* zinc-blende cadmium telluride, substitutional gallium impurity at the cadmium site (Ga_{Cd}): HSE06 minimum Ga–Te interatomic distance in charge state +1 2.66 Å, off-centre displacement of the Ga atom at charge +1 0.01 Å